Computed values

Cu3AuO2 [I4132, cubic], temperature: 600, bands: hse06, carriers: electrons, doping: 19
functional: phonons at Γ and the response to a field (r2SCAN+U)
low-frequency dielectric constant used as input to AMSET: 8.4
effective phonon energy for polar optical scattering: 27 meV

Zn2BiSb3 [P41], temperature: 900, bands: hse06, carriers: electrons, doping: 19
functional: phonons at Γ and the response to a field (r2SCAN)
low-frequency dielectric constant used as input to AMSET: 15.3
effective phonon energy for polar optical scattering: 16 meV

CuAgP4 [P21/c, monoclinic], temperature: 600, bands: hse06, carriers: holes, doping: 19
functional: phonons at Γ and the response to a field (r2SCAN)
low-frequency dielectric constant used as input to AMSET: 14.6
effective phonon energy for polar optical scattering: 14 meV

MgPo [F-43m]
functional: phonons at Γ and the response to a field (r2SCAN+rVV10)
low-frequency dielectric constant used as input to AMSET: 8.3
effective phonon energy for polar optical scattering: 33 meV

Rb2Na2Sn2Sb2BrCl [P-3m1, trigonal]
functional: phonons at Γ and the response to a field (r2SCAN+rVV10)
low-frequency dielectric constant used as input to AMSET: 9.6

beryllium telluride (BeTe) [P63mc, hexagonal]
functional: phonons at Γ and the response to a field (r2SCAN)
low-frequency dielectric constant used as input to AMSET: 8.1
effective phonon energy for polar optical scattering: 61 meV

indium sulphide (In2S3) [R3m, rhombohedral], temperature: 300, bands: hse06, carriers: electrons, doping: 19
functional: phonons at Γ and the response to a field (r2SCAN)
low-frequency dielectric constant used as input to AMSET: 10.7
effective phonon energy for polar optical scattering: 35 meV

LaMo3O6 [P-1, triclinic], temperature: 900, bands: hse06, carriers: electrons, doping: 19
functional: phonons at Γ and the response to a field (r2SCAN)
low-frequency dielectric constant used as input to AMSET: 16.5
effective phonon energy for polar optical scattering: 44 meV

TiAuIn [F-43m, cubic], temperature: 600, bands: hse06, carriers: electrons, doping: 19
functional: phonons at Γ and the response to a field (r2SCAN)
low-frequency dielectric constant used as input to AMSET: 29.1
effective phonon energy for polar optical scattering: 26 meV

cinnabar HgTe [P3121], temperature: 300, bands: hse06, carriers: electrons, doping: 19
functional: phonons at Γ and the response to a field (r2SCAN+rVV10)
low-frequency dielectric constant used as input to AMSET: 32.7
effective phonon energy for polar optical scattering: 9 meV

LiMoO2 [P-1, triclinic]
functional: phonons at Γ and the response to a field (r2SCAN)
low-frequency dielectric constant used as input to AMSET: 18.4
effective phonon energy for polar optical scattering: 63 meV

Cu3AsS3 [R3c, rhombohedral], temperature: 600, bands: hse06, carriers: electrons, doping: 19
functional: phonons at Γ and the response to a field (r2SCAN+rVV10)
low-frequency dielectric constant used as input to AMSET: 11.6
effective phonon energy for polar optical scattering: 17 meV